Computed values

* LaIrGe (space group P213): MS-PBEl (remark: doubtful: it includes the strain energy of another functional's geometry) formation energy -0.9 eV/atom
* Cd4S3Te (space group Cm): Stillinger-Weber (force field) frequency of the lowest Γ-point optical mode (negative values denote imaginary frequencies) 74.36 1/cm
* WCrMn4 (space group F-43m, No. 216), Ni_Cr defect, 1 out of 4: PBEsol+DMFT largest long-lived d-shell local moment in the paramagnetic state 0.845 Bohr magnetons, maximum equal-time d-shell moment 2.279 Bohr magnetons
* Cd4BeSTe4 (space group Cm): DFT (PBEsol) calculated band-gap energy 0.4 eV
* V4AgTe8 (space group F-43m, No. 216): DFT (PBEsol) formation energy -0.3 eV/atom
* B3AlNAs2P (space group Amm2, No. 38): GFN1-xTB (tight binding) bulk modulus 138 GPa
* Zr2Co2Sn (space group P4/mbm, No. 127): HSE06 hybrid DFT (remark: doubtful: it includes the strain energy of another functional's geometry) formation energy -0.2 eV/atom
* CaAlSi (space group I4_1md, No. 109), Sb_Si defect, 1 out of 10: optB88-vdW DOS within ~0.4 eV of EF 0.325 states/eV per atom